Calculated properties

[GGA-PBEsol] LiF (lithium fluoride), (001) surface slab, about 10 Å thick, with sodium in place of the outermost lithium: ionization energy = 6.34 eV
[PBE+D3] Se2 Sn1 Zn1 (R3m), 2D sheet, 1L: calculated band gap = 1.31 eV
[LDA] Al4PAs2Sb (Cm), (010) surface, 8.1 Å film: ionization energy = 5.48 eV
[r2SCAN+rVV10] (0 1 0) Ge2 Nb1 Si2 W1 surface (Cm), t_film = 6.6 Å (remark: doubtful: it includes the strain energy of another functional's geometry): surface energy = 2.58 J/m2